Simulation summary

Calculations on Ge_3≡Ge• + OH near the HfO2/Ge(001) interface (at a depth of 0.6 Å in Ge, measured from interface 2 between its lower (001) face and HfO2) with r²SCAN (remark: one site in one model; the site was built around H, so may be tight; a lower structure may be missing; the passivant also bonds to other atoms; not checked against measurements) yield an OH binding energy (positive = bound) vs. the free radical, charge state -1 before and after of 2.75 eV.
Calculations on an In dangling bond (backed by two P and one O) with added OH near the interface of Al2O3 on In-terminated InP(001) (0.3 Å inside InP from interface 2, where its bottom cation-terminated (001) surface meets Al2O3) with HISS (remark: one site in one model; the site was built around H, so may be tight; a lower structure may be missing; the passivant also bonds to other atoms; not checked against measurements) yield an OH binding energy (positive = bound) vs. the free radical, charge state 0 before and after of 4.29 eV.
With HISS, we obtain for Ge_3≡Ge• + OH near the GeO2/Ge(001) interface (located in Ge, interface 2 at a distance of 1.4 Å) (remark: one site in one model; the site was built around H, so may be tight; a lower structure may be missing; the passivant also bonds to other atoms; its depth differs with its charge; not checked against measurements) an OH binding energy (positive = bound) vs. the free radical, charge state 0 before and after of 3.25 eV, a binding energy (positive if bound) relative to a free OH radical, Fermi level at the VBM of Ge of 3.25 eV, a binding energy of OH relative to the free radical (positive = bound), Fermi energy at the Ge gap centre of 3.14 eV and an OH binding energy vs. the free radical, positive when bound, EF at the Ge CBM of 2.68 eV.